- amorphous indium zinc oxide with an atomic In:Zn ratio of 1:3, O atom (bonded to 1 In and 3 Zn; 3.12 Å from the defect) at an O vacancy with one H 3.4 Å away (charge -1; as H on metal; the missing O was bonded to 4 Zn; the metals nearest to the vacant site are In at 1.8 Å, Zn at 1.9 Å, Zn at 1.9 Å, Zn at 2.7 Å and Zn at 3.1 Å): HSE06 on r²SCAN geometries (remark: such values missed their lab check; a learned potential made the glass; it may ionize in a larger cell; metals trap two of the electrons, and in HSE06 such forms are almost never as stable as charge +1) oxygen-17 quadrupolar coupling C_Q -1.47 MHz
- amorphous indium gallium oxide with an atomic In:Ga ratio of 1:2, O atom (bonded to 3 In and 1 Ga; 2.73 Å from the defect) at an O vacancy holding one H (charge +1; as H on metal; the missing O was bonded to 1 In and 2 Ga; nearest metals Ga at 1.7 Å, In at 2.0 Å, Ga at 2.6 Å, Ga at 3.3 Å and In at 3.4 Å): LAK on r²SCAN geometries (remark: such values missed their lab check; a learned potential made the glass) oxygen-17 quadrupolar coupling C_Q -3.03 MHz
- amorphous indium gallium oxide with an atomic In:Ga ratio of 3:1, O atom (bonded to 3 In and 1 Ga; 3.14 Å from the defect) at an O vacancy (charge +2; the missing O was bonded to 2 In and 2 Ga; nearest metals Ga at 2.0 Å, Ga at 2.1 Å, In at 2.6 Å, In at 2.7 Å and In at 3.6 Å): DFT (r2SCAN) (remark: such values missed their lab check; a learned potential made the glass; the sign means little, as η is near 1) oxygen-17 quadrupolar coupling C_Q -1.47 MHz, EFG asymmetry parameter η 0.95
- amorphous oxide with a metal composition of In:Ga:Zn = 2:3:1, O atom (bonded to 1 In and 2 Ga; 3.36 Å from the defect) at an O vacancy (charge +2; the missing O was bonded to 2 In, 1 Ga and 1 Zn; nearest metals In at 2.3 Å, In at 2.6 Å, Zn at 2.7 Å, Ga at 2.7 Å and In at 3.4 Å): LAK on r²SCAN geometries (remark: such values missed their lab check; a learned potential made the glass) oxygen-17 quadrupolar coupling C_Q 5.45 MHz
- amorphous gallium zinc oxide with an atomic Ga:Zn ratio of 1:1, O atom (of a hydroxyl; neighbours Zn at 2.01 Å (which has 3 O), Ga at 2.03 Å (4 O), Zn at 2.07 Å (4 O); H at 1.015 Å; 1.01 Å from the defect) at interstitial H (charge -1; as a hydroxyl; nearest metals Zn at 2.4 Å, Zn at 2.5 Å, Ga at 2.6 Å, Zn at 2.7 Å and Ga at 2.9 Å): DFT (r2SCAN) (remark: such values missed their lab check; a learned potential made the glass; metals trap two of the electrons) oxygen-17 quadrupolar coupling C_Q -3.71 MHz, EFG asymmetry parameter η 0.34
- amorphous gallium zinc oxide with an atomic Ga:Zn ratio of 1:2, O atom (bonded to 2 Ga and 1 Zn; 3.57 Å from the defect) at interstitial H (charge +1; as a hydroxyl; nearest metals Zn at 2.4 Å, Zn at 2.5 Å, Ga at 2.6 Å, Zn at 2.7 Å and Ga at 3.4 Å): HSE06 on r²SCAN geometries (remark: such values missed their lab check; a learned potential made the glass; includes a lasting rearrangement of the glass) oxygen-17 quadrupolar coupling C_Q 5.11 MHz
- amorphous oxide with a metal composition of In:Ga:Zn = 4:1:1, O atom (bonded to 4 In; 3.46 Å from the defect) at interstitial H (charge +1; as a hydroxyl; nearest metals In at 2.4 Å, In at 2.6 Å, In at 2.7 Å, Ga at 2.8 Å and Ga at 2.8 Å): HSE06 on r²SCAN geometries (remark: such values missed their lab check; a learned potential made the glass; includes a lasting rearrangement of the glass) oxygen-17 quadrupolar coupling C_Q -1.88 MHz
- amorphous Ga2O3, O atom (bonded to 3 Ga at 1.85 to 1.95 Å), defect-free, quenched sample 8: LAK on r²SCAN geometries (remark: such values missed their lab check; a learned potential made the glass) oxygen-17 quadrupolar coupling C_Q 4.73 MHz
- amorphous oxide with a metal composition of In:Ga:Zn = 1:3:2, O atom (bonded to 2 Ga and 2 Zn; 2.26 Å from the defect) at an O vacancy holding two H (charge 0; as two H on metals; the missing O was bonded to 2 Ga and 2 Zn; nearest metals Zn at 1.9 Å, Ga at 2.0 Å, Ga at 2.1 Å, Zn at 2.4 Å and Zn at 3.4 Å): HSE06 on r²SCAN geometries (remark: such values missed their lab check; a learned potential made the glass) oxygen-17 quadrupolar coupling C_Q 3.73 MHz
- amorphous gallium zinc oxide with an atomic Ga:Zn ratio of 2:1, O atom (bonded to 2 Ga and 1 Zn; 3.24 Å from the defect) at interstitial H (charge +1; as a hydroxyl; nearest metals Ga at 2.4 Å, Zn at 2.5 Å, Zn at 2.6 Å, Ga at 2.8 Å and Ga at 3.1 Å): DFT (r2SCAN) (remark: such values missed their lab check; a learned potential made the glass) oxygen-17 quadrupolar coupling C_Q 5.02 MHz, EFG asymmetry parameter η 0.28
- amorphous indium zinc oxide with an atomic In:Zn ratio of 5:1, O atom (bonded to 4 In at 2.09 to 2.34 Å), quenched sample no. 3, free of defects: r²SCAN with semicore states (remark: such values missed their lab check; a learned potential made the glass) oxygen-17 quadrupolar coupling C_Q 2.57 MHz
- amorphous oxide with a metal composition of In:Ga:Zn = 1:1:2, O atom (of a hydroxyl; neighbours Ga at 1.87 Å (which has 4 O), Zn at 1.94 Å (4 O); H at 1.002 Å; 1.0 Å from the defect) at interstitial H (charge -1; as a hydroxyl; nearest metals Ga at 2.3 Å, Zn at 2.4 Å, In at 3.0 Å, Ga at 3.1 Å and In at 3.1 Å): DFT (r2SCAN) (remark: such values missed their lab check; a learned potential made the glass; it may ionize in a larger cell; metals trap two of the electrons, and in HSE06 such forms are almost never as stable as charge +1) oxygen-17 quadrupolar coupling C_Q 7.12 MHz, EFG asymmetry parameter η 0.34
- amorphous indium gallium oxide with an atomic In:Ga ratio of 1:5, O atom (bonded to 2 Ga at 1.77 to 1.79 Å), quenched sample no. 6, free of defects: LAK on r²SCAN geometries (remark: such values missed their lab check; a learned potential made the glass) oxygen-17 quadrupolar coupling C_Q -4.15 MHz
- amorphous oxide with a metal composition of In:Ga:Zn = 10:1:1, O atom (bonded to 2 In, 1 Ga and 1 Zn; 2.70 Å from the defect) at interstitial H (charge -1; as H on metal; nearest metals Ga at 1.6 Å, In at 2.9 Å, In at 3.1 Å, Zn at 3.2 Å and In at 3.3 Å): LAK on r²SCAN geometries (remark: such values missed their lab check; a learned potential made the glass; the structure isn't a minimum in HSE06; usually not the lowest form at this charge) oxygen-17 quadrupolar coupling C_Q -1.70 MHz
- amorphous indium gallium oxide with an atomic In:Ga ratio of 1:1, O atom (neighbours Ga at 1.92 Å (which has 6 O), In at 2.03 Å (4 O), In at 2.20 Å (6 O); 3.03 Å from the defect) at an O vacancy (charge 0; the missing O was bonded to 1 In and 2 Ga; nearest metals In at 1.3 Å, Ga at 1.6 Å, In at 3.5 Å, Ga at 3.5 Å and Ga at 3.5 Å): DFT (r2SCAN) (remark: such values missed their lab check; a learned potential made the glass; includes a lasting rearrangement of the glass) oxygen-17 quadrupolar coupling C_Q 6.12 MHz, EFG asymmetry parameter η 0.83
- amorphous oxide with a metal composition of In:Ga:Zn = 3:2:1, O atom (bonded to 3 In and 1 Ga; 3.41 Å from the defect) at an O vacancy holding two H (charge +2; as one H on metal and a hydroxyl; the missing O was bonded to 1 In, 1 Ga and 1 Zn; nearest metals Zn at 1.9 Å, Ga at 1.9 Å, In at 2.3 Å, Ga at 3.3 Å and In at 3.7 Å): HSE06 on r²SCAN geometries (remark: such values missed their lab check; a learned potential made the glass) oxygen-17 quadrupolar coupling C_Q 2.84 MHz
- amorphous oxide with a metal composition of In:Ga:Zn = 5:1:3, O atom (bonded to 3 In and 1 Zn; 2.97 Å from the defect) at an O vacancy (charge 0; the missing O was bonded to 2 In and 2 Zn; nearest metals Zn at 1.5 Å, In at 1.9 Å, In at 2.0 Å, Zn at 2.9 Å and Zn at 3.5 Å): LAK on r²SCAN geometries (remark: such values missed their lab check; a learned potential made the glass; the structure isn't a minimum in HSE06) oxygen-17 quadrupolar coupling C_Q 2.52 MHz
- amorphous indium zinc oxide with an atomic In:Zn ratio of 1:5, O atom (bonded to 1 In and 3 Zn; 3.07 Å from the defect) at an O vacancy (charge 0; the missing O was bonded to 2 In and 2 Zn; nearest metals In at 1.7 Å, Zn at 1.9 Å, Zn at 2.1 Å, In at 2.9 Å and Zn at 3.2 Å): DFT (r2SCAN) (remark: such values missed their lab check; a learned potential made the glass; it may ionize in a larger cell) oxygen-17 quadrupolar coupling C_Q -1.60 MHz, EFG asymmetry parameter η 0.75
- amorphous indium zinc oxide with an atomic In:Zn ratio of 1:2, O atom (bonded to 4 In at 2.15 to 2.20 Å), quenched sample no. 4, free of defects: LAK on r²SCAN geometries (remark: such values missed their lab check; a learned potential made the glass) oxygen-17 quadrupolar coupling C_Q -0.42 MHz
- amorphous In-Ga-Zn oxide (In:Ga:Zn = 2:1:3), O atom (bonded to 3 In and 1 Zn at 2.07 to 2.36 Å), defect-free, quenched sample 3: LAK on r²SCAN geometries (remark: such values missed their lab check; a learned potential made the glass) oxygen-17 quadrupolar coupling C_Q 2.52 MHz
- amorphous InGaZnO4 (cooled at 3 K/ps), O atom (bonded to 1 In, 1 Ga and 1 Zn; 3.32 Å from the defect) at an O vacancy holding one H (charge +1; as H on metal; the missing O was bonded to 1 In, 1 Ga and 1 Zn; nearest metals Ga at 1.9 Å, Zn at 1.9 Å, In at 2.2 Å, Ga at 3.5 Å and Ga at 3.5 Å): LAK on r²SCAN geometries (remark: such values missed their lab check; a learned potential made the glass) oxygen-17 quadrupolar coupling C_Q 4.59 MHz
- glassy In2O3, O atom (bonded to 4 In; 3.41 Å from the defect) at an O vacancy with one H 2.5 Å away (charge -1; as H on metal; the missing O was bonded to 3 In; the metals nearest to the vacant site are In at 1.7 Å, In at 2.0 Å, In at 2.5 Å, In at 3.3 Å and In at 4.0 Å): LAK on r²SCAN geometries (remark: such values missed their lab check; a learned potential made the glass; it may ionize in a larger cell; metals trap two of the electrons, and in HSE06 such forms are almost never as stable as charge +1) oxygen-17 quadrupolar coupling C_Q -1.32 MHz
- amorphous In-Zn oxide (In:Zn = 2:1), O atom (bonded to 1 In and 2 Zn; 2.88 Å from the defect) at an O vacancy holding two H (charge 0; as two H on metals; the missing O was bonded to 4 In; nearest metals In at 2.1 Å, In at 2.3 Å, In at 2.4 Å, In at 2.8 Å and Zn at 3.7 Å): LAK on r²SCAN geometries (remark: such values missed their lab check; a learned potential made the glass) oxygen-17 quadrupolar coupling C_Q 4.31 MHz
- amorphous In-Ga oxide (In:Ga = 2:1), O atom (bonded to 2 In and 2 Ga; 3.95 Å from the defect) at interstitial H (charge +1; as a hydroxyl; nearest metals In at 2.5 Å, In at 2.7 Å, In at 2.7 Å, In at 2.8 Å and In at 2.9 Å): DFT (r2SCAN) (remark: such values missed their lab check; a learned potential made the glass) oxygen-17 quadrupolar coupling C_Q 2.78 MHz, EFG asymmetry parameter η 0.71
- amorphous oxide with a metal composition of In:Ga:Zn = 1:3:6, O atom (bonded to 1 In and 3 Zn; 2.95 Å from the defect) at interstitial H (charge -1; as a hydroxyl; nearest metals Zn at 2.6 Å, Zn at 2.6 Å, Zn at 2.6 Å, Ga at 2.6 Å and Zn at 2.8 Å): DFT (r2SCAN) (remark: such values missed their lab check; a learned potential made the glass; it may ionize in a larger cell; metals trap two of the electrons, and in HSE06 such forms are almost never as stable as charge +1; includes a lasting rearrangement of the glass) oxygen-17 quadrupolar coupling C_Q 2.26 MHz, EFG asymmetry parameter η 0.55
- amorphous gallium zinc oxide with an atomic Ga:Zn ratio of 5:1, O atom (bonded to 3 Ga at 1.85 to 1.92 Å), quenched sample no. 6, free of defects: r²SCAN with semicore states (remark: such values missed their lab check; a learned potential made the glass) oxygen-17 quadrupolar coupling C_Q 5.44 MHz
- amorphous In-Ga-Zn oxide (In:Ga:Zn = 1:4:1), O atom (neighbours Ga at 1.83 Å (which has 4 O), Ga at 1.90 Å (4 O), Zn at 2.00 Å (4 O); 2.4 Å from the defect) at an O vacancy (charge +2; the missing O was bonded to 2 Ga and 1 Zn; nearest metals Ga at 2.3 Å, Zn at 2.4 Å, Ga at 2.6 Å, Ga at 3.5 Å and Ga at 3.6 Å): LAK on r²SCAN geometries (remark: such values missed their lab check; a learned potential made the glass) oxygen-17 quadrupolar coupling C_Q 4.78 MHz, EFG asymmetry parameter η 0.78
- amorphous oxide with a metal composition of In:Ga:Zn = 2:1:1, O atom (bonded to 3 In; 2.81 Å from the defect) at an O vacancy holding one H (charge +1; as H on metal; the missing O was bonded to 1 In, 2 Ga and 1 Zn; nearest metals Ga at 1.8 Å, Zn at 1.8 Å, In at 2.2 Å, Ga at 2.9 Å and In at 3.7 Å): HSE06 on r²SCAN geometries (remark: such values missed their lab check; a learned potential made the glass; the sign means little, as η is near 1) oxygen-17 quadrupolar coupling C_Q -2.70 MHz
- amorphous gallium zinc oxide with an atomic Ga:Zn ratio of 1:5, O atom (bonded to 1 Ga and 3 Zn; 2.48 Å from the defect) at interstitial H (charge -1; as H on metal; nearest metals Zn at 1.5 Å, Zn at 2.0 Å, Zn at 2.7 Å, Zn at 2.8 Å and Zn at 3.0 Å): HSE06 on r²SCAN geometries (remark: such values missed their lab check; a learned potential made the glass; usually not the lowest form at this charge) oxygen-17 quadrupolar coupling C_Q 1.00 MHz
- amorphous oxide with a metal composition of In:Ga:Zn = 3:1:1, O atom (bonded to 1 In, 1 Ga and 1 Zn; to 2 In, 1 Ga and 1 Zn without the defect; 3.07 Å from the defect) at an O vacancy with one H 2.7 Å away (charge -1; as H on metal; the missing O was bonded to 2 In and 1 Ga; the metals nearest to the vacant site are In at 1.5 Å, Ga at 1.7 Å, In at 2.9 Å, Zn at 3.2 Å and In at 3.3 Å): LAK on r²SCAN geometries (remark: such values missed their lab check; a learned potential made the glass; metals trap two of the electrons, and in HSE06 such forms are almost never as stable as charge +1; includes a lasting rearrangement of the glass) oxygen-17 quadrupolar coupling C_Q 5.46 MHz
- amorphous In-Ga-Zn oxide (In:Ga:Zn = 1:2:1), O atom (bonded to 1 In, 1 Ga and 1 Zn; 3.30 Å from the defect) at an O vacancy holding one H (charge +1; as H on metal; the missing O was bonded to 1 In and 2 Ga; nearest metals Ga at 1.8 Å, Ga at 2.2 Å, In at 3.3 Å, In at 3.4 Å and Ga at 3.5 Å): DFT (r2SCAN) (remark: such values missed their lab check; a learned potential made the glass) oxygen-17 quadrupolar coupling C_Q 3.83 MHz, EFG asymmetry parameter η 0.60